MnPdPtNi (Pmmm) by MACE-MPA-0 (machine-learned potential) -> bulk modulus K 172 GPa
Pd3 Si3 V1 Zr2 (Amm2) by PET-OMat-S (machine-learned potential) -> bulk modulus K 158 GPa
CuAu-ordered InGaP2 (P-4m2) by PBEsol -> bulk modulus K 75 GPa
2H-SiGe by PBEsol -> bulk modulus K 81 GPa